Relaxed structures from a DFT study of the aqueous oxidation of the Si-Si bond of Si(OH)F-Si on an edge of a ten-atom cage cut from silicon and capped with H, as on a (100) face (a cluster model of silicon) by H2O2 with HCl; 3 further explicit waters, its parts already together, multistep oxidation

They can include metastable forms and fragments. Learned potentials proposed many of the starting structures.

The reactants' complex (1 Cl, 1 F, 24 H, 6 O and 10 Si atoms, singlet), relaxed in B3LYP-D4 in a continuum of water:
42
pbc="F F F"
O 1.245 -0.928 -0.242
Si -0.294 -0.342 -0.326
F -0.882 -0.793 -1.808
Si -0.378 2.004 -0.224
Si -2.631 2.666 -0.26
Si -3.803 1.669 1.514
Si -2.797 2.274 3.547
Si -0.562 1.554 3.583
Si 0.606 2.586 1.826
Si -0.516 -0.784 3.364
Si -1.535 -1.42 1.345
Si -3.755 -0.666 1.279
O 0.857 -0.932 -3.986
O 1.377 0.406 -3.997
Cl 3.317 0.791 -1.613
O 4.808 -1.598 -2.91
O 1.817 -3.49 -1.013
O 2.607 -2.803 -3.331
H 1.978 -0.393 -0.662
H 0.359 2.597 -1.372
H -3.245 2.275 -1.559
H -2.709 4.148 -0.14
H -5.219 2.136 1.493
H -3.542 1.659 4.68
H -2.851 3.754 3.71
H 0.066 1.935 4.881
H 0.562 4.063 2.006
H 2.032 2.158 1.835
H 0.888 -1.279 3.386
H -1.244 -1.4 4.507
H -1.45 -2.895 1.146
H -4.384 -1.065 -0.01
H -4.522 -1.301 2.385
H 0.142 -0.899 -3.313
H 2.007 0.436 -3.225
H 4.463 -0.769 -2.493
H 2.309 -3.129 -2.393
H 5.26 -1.311 -3.72
H 2.519 -3.879 -0.467
H 1.622 -2.609 -0.61
H 3.526 -2.343 -3.21
H 1.956 -2.084 -3.601

The products' complex (1 Cl, 1 F, 24 H, 6 O and 10 Si atoms, singlet), relaxed in B3LYP-D4 in a continuum of water:
42
pbc="F F F"
O -0.147 -1.2 -2.041
Si -1.425 -1.039 -1.036
F -2.664 -1.834 -1.724
Si -2.001 1.195 -0.736
Si -0.076 2.303 0.028
Si 0.49 1.71 2.228
Si -1.35 2.17 3.612
Si -3.165 0.817 2.989
Si -3.788 1.334 0.783
Si -2.576 -1.439 3.277
Si -0.707 -1.974 1.958
Si 1.086 -0.548 2.481
O 3.222 0.224 -3.501
O -1.147 -1.791 0.367
Cl 2.166 -2.966 -1.231
O 3.482 -0.126 -0.967
O 0.734 0.706 -3.805
O 3.276 -2.28 -4.077
H 4.162 -2.653 -4.208
H -2.408 1.753 -2.056
H 1.053 2.003 -0.897
H -0.321 3.771 -0.008
H 1.648 2.555 2.643
H -0.993 1.909 5.034
H -1.727 3.606 3.487
H -4.333 1.121 3.867
H -4.309 2.729 0.766
H -4.882 0.432 0.328
H -2.236 -1.661 4.71
H -3.723 -2.322 2.925
H -0.312 -3.396 2.143
H 1.426 -0.771 3.915
H 2.284 -0.868 1.661
H 2.234 0.484 -3.65
H 3.059 -1.016 -0.896
H 2.968 -2.631 -3.205
H 2.918 0.467 -0.445
H 3.348 0.176 -2.483
H 0.474 1.571 -3.452
H 0.354 0.043 -3.179
H 0.608 -1.81 -1.794
H 3.301 -0.752 -3.81

An intermediate (1 Cl, 1 F, 24 H, 6 O and 10 Si atoms, singlet), relaxed in B3LYP-D4 in a continuum of water:
42
pbc="F F F"
O -1.982 0.325 1.71
Si -0.546 -0.075 0.766
F 0.041 -0.784 2.226
Si -0.436 -2.089 -0.443
Si 0.131 -1.676 -2.683
Si 2.1 -0.4 -2.799
Si 3.834 -1.619 -1.791
Si 3.304 -2.017 0.462
Si 1.333 -3.298 0.518
Si 3.115 0.072 1.525
Si 1.363 1.306 0.565
Si 1.902 1.662 -1.691
O -1.292 0.89 -0.623
O -2.47 0.315 -1.252
Cl -3.776 4.42 0.599
O -1.482 3.335 -0.877
O -2.377 -0.492 4.098
O -4.069 1.386 0.683
H -1.866 -1.293 4.3
H -1.692 -2.891 -0.363
H 0.387 -2.968 -3.383
H -0.965 -0.988 -3.416
H 2.441 -0.154 -4.232
H 5.112 -0.859 -1.89
H 4.024 -2.912 -2.507
H 4.416 -2.788 1.094
H 1.014 -3.695 1.917
H 1.597 -4.553 -0.244
H 2.909 -0.1 2.989
H 4.412 0.786 1.343
H 1.202 2.61 1.273
H 3.211 2.369 -1.798
H 0.885 2.511 -2.37
H -1.419 2.264 -0.753
H -3.205 0.691 -0.708
H -2.296 3.714 -0.377
H -4.932 1.074 0.995
H -1.594 3.533 -1.825
H -2.119 -0.025 2.666
H -3.305 -0.745 4.237
H -4.087 2.38 0.708
H -2.824 0.778 1.353
